When NbVN2 (Imm2, orthorhombic) is calculated with MS2, the mean density of states in a window of roughly ±0.4 eV centred on EF is 0.182 states/eV per atom.

When Hf4MoSi3 (I4/mcm, tetragonal) (+1.6% biaxial strain parallel to (110)) is calculated with WC, the mean density of states in a window of roughly ±0.4 eV centred on EF is 0.568 states/eV per atom.

We ran r2SCAN+D3(BJ) on ordered VPtS3Te0.5Se0.5 (P1, triclinic) (spin polarization neglected) and found that its mean density of states in a window of roughly ±0.4 eV centred on EF is 0.454 states/eV per atom and its energy relative to the ferromagnetically initialized configuration is 275.3 meV per V atom.

We ran SCAN on skutterudite LaOs4As12 (external pressure of 3 GPa) and found that its mean density of states in a window of roughly ±0.4 eV centred on EF is 0.536 states/eV per atom.

When K2VCl3F (Immm, orthorhombic) (FM ordering) is calculated with PBEsol, the mean density of states in a window of roughly ±0.4 eV centred on EF is 0.258 states/eV per atom, the spin polarization near the Fermi level is 100 % and the highest spin magnetic moment among all atomic sites is 2.111 Bohr magnetons.

When In5GaN5As (P3m1, trigonal) is calculated with r2SCAN, the mean density of states in a window of roughly ±0.4 eV centred on EF is 0.093 states/eV per atom.

We ran vdW-DF-cx on Ti2TaMoGeSi (Pm) and found that its mean density of states in a window of roughly ±0.4 eV centred on EF is 0.703 states/eV per atom.

We ran HSE06 on Mo3VSe8 (Pmm2, orthorhombic) and found that its mean density of states in a window of roughly ±0.4 eV centred on EF is 0.225 states/eV per atom.